DFT results

When a regular Si-Si bond near the interface of SiO2 on Si(001) (model 3) (1.6 Å into the Si from interface 1, total charge 0, reaction: Si-Si + HF → Si-F + H-Si) is calculated with r2SCAN + transition-state theory with a kT/h prefactor (remark: one path at one site in one model; an end point may not be fully relaxed; not checked against measurements), the log10 of the zero-point-energy-corrected forward reaction frequency in Hz (s⁻¹) at 125 °C is -7.9, the log10 of the zero-point-energy-corrected forward reaction frequency in Hz (s⁻¹) at 400 °C is 0.9, the log10(k_rev/s⁻¹) with zero-point energy correction at 125 °C is -11.6 and the log10(k_rev/s⁻¹) with zero-point energy correction at 400 °C is -1.4. We ran CCSD(T)//ωB97X-D3(BJ) on gas-phase negative ion formation via e⁻ + InCl2(OSiH3) → InCl(OSiH3) + Cl⁻ (remark: not checked against measurements) and found that its E_th (thermochemical, 0 K) is 0.17 eV. We ran PBE0-D3(BJ) on the gas-phase reaction TeH(OtBu) → TeH(OH) + Me2C=CH2 (remark: not checked against measurements) and found that its reaction enthalpy ΔH_r at T = 298 K is 71.9 kJ mol⁻¹ and its ΔrS(298 K, 1 bar) is 176 J/(mol K). We ran LAK + Landauer transport on the (120) twin–matrix interface in NiSi (structure type MnP) (remark: the same calculation in r2SCAN missed its lab check on pure metals' clean boundaries) and found that its resistance–area product (RA) is 1.79 fΩ m², its mean electron reflection probability is 51.2 % and its areal Landauer conductance is 0.2856 ×10¹⁵ S/m². When In on C's site in 4H-SiC in P63mc (4H polytype, hexagonal (h) C site, charge +1, 2 unpaired electrons) is calculated with DFT (PBEsol) (remark: its small supercell probably lowers the symmetry; from a small supercell, whose images affect the defect strongly; sensitive to a small gap between the defect's levels), the radial force constant of the shortest In–Si pair is 15.4 eV/Å² and the radial force constant k_r between In and each of the 2nd to 4th closest neighbouring Si atoms is 11.9 eV/Å². We ran ωB97M-V//PBE0-D3(BJ) on the gas-phase reaction MoCl4(OH) → MoCl4 + OH (remark: not checked against measurements) and found that its bond dissociation enthalpy at 298 K is 232.9 kJ mol⁻¹, its Gibbs free energy of reaction at 298 K and 1 bar is 191 kJ mol⁻¹, its Gibbs free energy of reaction at 500 K and 1 bar is 162 kJ mol⁻¹ and its Gibbs free energy of reaction at 700 K and 1 bar is 135 kJ mol⁻¹. We ran ωB97M-V//ωB97X-D3(BJ) on the gas-phase dissociative electron attachment e⁻ + SnHEt → SnH⁻ + C2H5 (remark: not checked against measurements) and found that its E_th (thermochemical, 0 K) is 1.02 eV. When a single F-for-O substitution in an amorphous oxide with cation composition In:Ga:Zn = 2:1:1 (site: O, original bond lengths: O–Zn 1.91 and 1.95 Å, O–In 2.13 and 2.14 Å) is calculated with HISS (remark: a learned potential made the glass; not checked against measurements; one site in one model; may include the glass's own relaxation; includes a lasting rearrangement of the glass), the (-/+) defect level below the bottom of the conduction band is -0.26 eV. When an N atom (in C2H6N; bonded to 2 C, and to 2 W of the surface) of the adsorbed product of the step Hf(NMe2)4 → Hf(NMe2)3* + NMe2* on adsorbate-free W(110) (0.88 nm⁻² coverage) is calculated with r2SCAN+rVV10 (remark: the product may have lower forms), the N-C bond distance is 1.47 Å, the d_min(N_ads–W_surf) is 2.18 Å, the distance from N to the farthest surface W atom bonded to it is 2.28 Å and the height along the surface normal, measured from the adsorbate-free slab's topmost heavy atom is 1.9 Å. When a Si dangling bond (backed by three N) near the interface of SiO2 on Si3N4 (at a depth of 6.8 Å in amorphous Si3N4 from interface 1) is calculated with hybrid DFT (HSE06) (remark: one site in one model; a nearby site is lower; a lower state of another sort isn't counted; this method missed its lab check), the effective correlation energy U (negative for negative-U behavior), charge state 0 is -0.41 eV. When a C atom (bonded to H and 2 C, and to Ru of the surface) of intact adsorbed hexafluoroacetylacetone (enol) on clean (110)-oriented RuAl surface (1.00 nm⁻² coverage) is calculated with PBEsol ΔSCF on r2SCAN+rVV10 geometries (remark: not checked against measurements), the core-level C 1s binding-energy shift (relative to C bonded to H and 2 C in gaseous Hhfac, after adding the adsorbate-free surface's work function) is -2.64 eV. When the gas-phase dissociative electron attachment e⁻ + IrMeF → IrF⁻ + CH3 is calculated with B2GP-PLYP-D3(BJ)//ωB97X-D3(BJ) (remark: not checked against measurements; a ground state's spin is unsure), the E_th (thermochemical, 0 K) is 1.11 eV. We ran harmonic transition-state theory on rev-vdW-DF2 on the reaction MoO2(acac)2* → MoO2(acac)* + acac* on Mo(111) (acac: acetylacetonate) (remark: this method missed its lab check on barriers; no saddle, as the path falls straight to the products) and found that its lg(k_fwd/s⁻¹) at 200 °C is 10.8, its lg(k_fwd/s⁻¹) at 300 °C is 11.2, its lg(k_fwd/s⁻¹) at 400 °C is 11.4, its log10 k_b (s⁻¹ per site, unit coverages) at 300 °C is -0.2 and its reactive sticking coefficient at 300 °C (log10) is 0.0. When the F interstitial next to a substitutional Si dopant (F_i–Si_Ge) in germanium-I (at the experimental lattice parameters, charge state -1) is calculated with DFT (r2SCAN) (remark: such values missed their lab check; one k-point can split like atoms by about 0.3 eV), the average change in germanium 2p binding energy from its perfect-crystal value for 3 atoms 2.4 Å from the defect center (initial-state approximation) is -0.48 eV, the average change in germanium 2p binding energy from its perfect-crystal value for 3 atoms 3.1 Å from the defect center (initial-state approximation) is -0.26 eV, the initial-state shift in Ge 2p core-electron binding energy (ΔCEBE) from its perfect-crystal value, for a single atom 3.4 Å from the defect center is -0.46 eV, the average change in germanium 2p binding energy from its perfect-crystal value for 3 atoms 3.6 Å from the defect center (initial-state approximation) is -0.23 eV, the average change in germanium 2p binding energy from its perfect-crystal value for 4 atoms 4.2 Å from the defect center (initial-state approximation) is -0.22 eV and the average change in germanium 2p binding energy from its perfect-crystal value for 3 atoms 5.4 Å from the defect center (initial-state approximation) is -0.27 eV. We ran a collision-limit estimate on ωB97M(2)//PBE0-D3(BJ) with Lindemann falloff on the gas-phase reaction BHI2 → BHI + I (remark: not checked against measurements) and found that its log₁₀ k_ub (s⁻¹), upper bound at T = 300 °C and p(N2) = 100 Pa is -19.2. We ran ωB97M-V/SMD//B3LYP-D4 with no outer waters on the dication [In(C2H8N2)(OH)(H2O)3]²⁺ in water (octahedral, singlet, ligand bound by 2 amine N; ligand, in any protonation state: ethylenediamine) and found that its lowest Wiberg bond order from In to the ligand's amine N is 0.35, its highest Wiberg bond order from In to the ligand's amine N is 0.37, its In–hydroxido Wiberg BO is 0.61, its lowest In–OH2 Wiberg bond index is 0.26 and its max. WBI(In–OH2) is 0.27.